CaNi2AlGa [F222]
functional: DFT-LDA
remark: doubtful: it includes the strain energy of another functional's geometry
formation energy referenced to the I4/mmm phases of CaNi<sub>2</sub>Ga<sub>2</sub> and CaNi<sub>2</sub>Al<sub>2</sub>: -0.245 meV atom⁻¹